β-Si<sub>3</sub>N<sub>4</sub>(0001) covered with NH<sub>2</sub> (6.0 nm⁻²) and NH (6.0 nm⁻²), gain peak (mostly the symmetric C-H stretch of CH3 bonded to C) in the infrared difference spectrum (after less before, reacting groups only, field normal to the surface, 20 cm-1 line width) of the step N-H* + Hf(NEtMe)4 → N-Hf(NEtMe)3* + HNEtMe, slab model with a cell area of 1.5 nm²
functional: r2SCAN+rVV10
remark: such values missed their lab check in r2SCAN+rVV10; the product may have lower forms
harmonic vibrational wavenumber ν̃: 3010 cm-1

CH<sub>2</sub>* → CH* + H* on Ir(211)
functional: harmonic transition-state theory on optB88-vdW//rev-vdW-DF2
remark: the same calculation in rev-vdW-DF2 missed its lab check on barriers
log10 of the forward rate constant in s⁻¹ at 200 °C: 7.5
log10 of the forward rate constant in s⁻¹ at 300 °C: 8.4
log10 of the forward rate constant in s⁻¹ at 400 °C: 9.0
log10 of the site-normalized backward rate constant in s⁻¹ at unit coverages, 300 °C: 5.3

Ru<sub>2</sub>Al<sub>3</sub> in No. 139, point defect W<sub>Ru</sub>
functional: r2SCAN + defect scattering theory
remark: not checked against measurements
isotropic average of the dilute-limit defect resistivity per at.%: 33.8 μΩ cm per at.%
specific residual resistivity along the a axis (dilute limit): 29.5 μΩ cm per at.%
c-axis residual resistivity per atomic percent in the dilute limit: 42.2 μΩ cm per at.%

amorphous InGaZnO4 of low density (5.53 g/cm³), O atom (bonded to 2 In and 2 Zn; to 2 In and 1 Zn without the defect; 2.74 Å from the defect) at interstitial H (charge -1; as H on metal; nearest metals In at 1.8 Å, In at 2.1 Å, Zn at 2.9 Å, In at 3.4 Å and In at 3.5 Å)
functional: LAK on r2SCAN geometries
remark: such values missed their lab check; a learned potential made the glass; usually not the lowest form at this charge
C_Q (e²qQ/h) of ¹⁷O: -3.51 MHz

bare RuAl(110) surface, surface Ru atom (bonded to 6 Al and 4 Ru, and to Cl and Al of the adsorbate; 0.1 Å above the adsorbate-free surface's top heavy atom) beside reacted AlMeCl2 (split into CH3AlCl (on Ru) and Cl (on Al and Ru)), adsorption density 1.00 nm⁻²
functional: RPBE ΔSCF on r2SCAN+rVV10 geometries
remark: its lab check passed, but had no case like this; its calibration, in a metal, may not carry over; other products may be lower
binding energy E<sub>b</sub> of the ruthenium 3d5/2 level with respect to the Fermi energy after calibration to one experimental line: 278.83 eV

rhodium in No. 225, sheared along [1-10] on (111), cell otherwise free to relax
functional: r²SCAN
remark: this method missed its lab check
theoretical strength in shear τ<sub>th</sub> (first local maximum of the Cauchy stress): 14.1 GPa
ratio of ideal shear strength to shear modulus: 0.097

CH<sub>2</sub>CC* + O* → CHCC* + OH* step on the (110) surface of Mo
functional: rev-vdW-DF2
remark: this method missed its lab check
energy barrier measured from the isolated adsorbed reactants: 1.45 eV

wurtzite AlN co-doped with Ca (12.5% of cation sites) and Si (12.5% of cation sites), fully relaxed, single Al<sub>36</sub>Ca<sub>6</sub>Si<sub>6</sub>N<sub>48</sub> SQS, single domain
functional: GGA-PBEsol
remark: the same calculation in r2SCAN+rVV10 missed its lab check
d33: 7.3 pm/V
d31: -3.0 pm/V
d15: -4.3 pm/V
substrate-clamped piezoelectric response d33,f along c: 5.08 pm/V

aqueous cleavage of the In-O bond of In(OH)2(H2O)-OSn(OH)3 (a cluster model of an oxide of In, Ga, Zn or Sn, such as IGZO or ITO) by acid hydrolysis with H3O⁺, microsolvated by 3 additional H2O, c(etchant) = 1 mol/L, bond hydrolysis
functional: PBE0-D3(BJ)/SMD//B3LYP-D4
remark: this method missed its lab check; the change with temperature is unreliable; the metal has fewer neighbors than in many solids, so may react far more easily than its film; the metal may hold too few waters; ωB97M-V's barriers on metals are below measured ones; forms with a further bridge, which can be much lower, were left out
log10 of the reaction rate per bond in 1/s from the Eyring equation at 80 °C with 1 M etchant: 5.8
log10 of the reaction rate per bond in 1/s from the Eyring equation at 160 °C with 1 M etchant: 6.8

gas-phase reaction HfCpCl3 + Si(NH2)(OSiH3)3 → Hf(NH2)Cl3 + Si(OSiH3)3(cyclo[CHCHCHCHCH]), second reactant: a molecular model of an amino group on oxide; surface modeled: silicon oxynitride
functional: ωB97M-V//ωB97X-D3(BJ)
remark: another of the model's groups binds in the highest saddle, which may lie too low
ratio of the Eckart tunneling-corrected to the uncorrected rate constant for the highest TS at 100 °C: 1
ratio of the Eckart tunneling-corrected to the uncorrected rate constant for the highest TS at 200 °C: 1
ratio of the Eckart tunneling-corrected to the uncorrected rate constant for the highest TS at 300 °C: 1
ratio of the Eckart tunneling-corrected to the uncorrected rate constant for the highest TS at 400 °C: 1

the gas-phase reaction ZrI4 + H2O → ZrI3(OH) + HI
functional: transition-state theory on ωB97M-V//PBE0-D3(BJ)
remark: not checked against measurements; the barrier from the reactants' complex may be much higher
log10 of the rate per molecule in s⁻¹ at a co-reactant partial pressure of 100 Pa and 200 °C: 1.2
log10 of the rate per molecule in s⁻¹ at a co-reactant partial pressure of 100 Pa and 300 °C: 1.6
log10 of the rate per molecule in s⁻¹ at a co-reactant partial pressure of 100 Pa and 400 °C: 1.9

monoclinic hafnium oxide in No. 14, point defect Rh<sub>Hf</sub>, total magnetic moment 3 μB for q = +2 and 2 μB for q = +1
functional: r2SCAN + one-dimensional multiphonon theory with HSE06 coupling
remark: the same atoms are lower as another defect; the spin is unsure; one charge would lose its carrier to a band; the host also self-traps holes; such values missed their lab check badly, and real capture can be far faster
hole trapping cross-section at room temperature, direct multiphonon mechanism, trap charge +1 before capture: 1.1e-22 cm²

dissociation of adsorbed Ru(CH<sub>3</sub>NC(CH<sub>3</sub>)NCH<sub>2</sub>) into Ru* and CH<sub>3</sub>NC(CH<sub>3</sub>)NCH<sub>2</sub>* on Ru(0001)
functional: rev-vdW-DF2
remark: this method puts whole depositions too far uphill
reaction energy at infinite separation of the adsorbed species: -0.22 eV

the reaction CH2OH* → CH2* + OH* on Si-terminated C54-TiSi2(111)
functional: r2SCAN+rVV10//rev-vdW-DF2
remark: the same calculation in rev-vdW-DF2 missed its lab check
activation energy from the adsorbed reactant: 0.78 eV

gas-phase reaction SiH2(NHtBu)2 + H2O → SiH2(NHtBu)(OH) + tBuNH2
functional: transition-state theory on ωB97M(2)//PBE0-D3(BJ)
remark: not checked against measurements; the barrier from the reactants' complex may be much higher
log10 of the rate per molecule in s⁻¹ at a co-reactant partial pressure of 100 Pa and 200 °C: -6.6
log10 of the rate per molecule in s⁻¹ at a co-reactant partial pressure of 100 Pa and 300 °C: -5.1
log10 of the rate per molecule in s⁻¹ at a co-reactant partial pressure of 100 Pa and 400 °C: -4.0

tungsten in No. 229, exchange of a solute Ta atom with a neighboring W vacancy, jump vector (0.5, 0.5, 0.5) in fractional coordinates, jump length 2.74 Å
functional: LAK + a wind-force scattering model
remark: the same calculation in r2SCAN missed its lab check; its sign is often wrong in transition metals
electron-wind coefficient K = Z*<sub>wind</sub> ρ for current along the jump (negative for a push along the electron flow): 42 μΩ-cm

amorphous In-Ga-Zn-O (In:Ga:Zn = 1:2:1), nearest metal to an H on metal at an O vacancy holding one H (charge -1; with two electrons trapped on metals)
functional: LAK ΔSCF on r2SCAN geometries
remark: not checked against measurements; a learned potential made the glass; some sites may ionize in a larger cell; some sites aren't minima in HSE06; some sites include a lasting rearrangement of the glass; most sites are probably less stable than at charge +1
site-to-site variation (1σ) in the Ga 2p core-level shift across the 8 sites where the atom in question is Ga: 0.17 eV

O<sub>3</sub> adsorbed on bare θ-TaN(0001), ending in Ta, coverage 1.12 per nm², reacted: split into 3 × O (on Ta), 2 O-O bonds opened
functional: r2SCAN+rVV10
remark: the surface is metastable, as it has a lower form
Bader charge of the adsorbate, summed over its original atoms: -3.69 e
work function change upon adsorption: -0.09 eV

reaction TiCpCl2* → TiCl2* + (Cp)* on Al-terminated γ-TiAl(110)
functional: harmonic transition-state theory on RPBE//rev-vdW-DF2
remark: may include the slab's own magnetism
log10 of the forward rate constant in s⁻¹ at 200 °C: -0.7
log10 of the forward rate constant in s⁻¹ at 300 °C: 1.8
log10 of the forward rate constant in s⁻¹ at 400 °C: 3.6
log10 of the site-normalized backward rate constant in s⁻¹ at unit coverages, 300 °C: 6.2

cleavage of the SiCl<sub>2</sub>–Br bond in gas-phase SiCl<sub>2</sub>Br
functional: ωB97M-V//ωB97X-D3(BJ)
remark: not checked against measurements
BDE at 0 K: 1.94 eV

dissociative (e,2e) reaction of gas-phase FeCl(CO)<sub>2</sub> leading to neutral Fe(CO)<sub>2</sub> and the Cl⁺ ion
functional: ωB97M-V//ωB97X-D3(BJ)
remark: not checked against measurements; unsure, as CCSD(T) disagrees; the double hybrid and the other functionals disagree; a ground state's spin is unsure
0 K thermochemical threshold energy: 17.27 eV

(101)-oriented α-cristobalite SiO<sub>2</sub> with 4.9 single surface silanol groups per square nanometer, etch step (*O)2SiF2 + CH2F2(g) → (*O)SiF3 + *OCH2F (CH2F2 breaking the Si-O back bond; once the site has reacted with 1 HF), lateral cell size: 1.63 nm²
functional: RPBE//r2SCAN+rVV10
remark: not checked against measurements
E<sub>ads</sub> = E(surface + reactant) − E(surface) − E(reactant): 0.07 eV
ΔE<sub>rxn</sub> from isolated reactants to product: 0.64 eV
reaction energy at the most favourable site found (product relative to separated reactants): 0.37 eV

surface decomposition of Al(CH<sub>3</sub>)<sub>2</sub>ClI* to Al(CH<sub>3</sub>)<sub>2</sub>Cl* + I* on the Al termination of Al<sub>3</sub>Ti(110)
functional: r2SCAN+rVV10//rev-vdW-DF2
remark: the same calculation in rev-vdW-DF2 missed its lab check
activation energy from the adsorbed reactant: 0.52 eV

Pb at the fcc Au Σ9 (221)[1-10] symmetric tilt GB, preferred segregation site, areal solute density 1/0.77 nm⁻²
functional: r²SCAN
d<sub>min</sub>(Pb-Au) at the Pb solute: 2.79 angstrom
net Bader charge of the Pb solute: 0.79 e
Voronoi polyhedral volume of the Pb solute atom: 21.1 Å3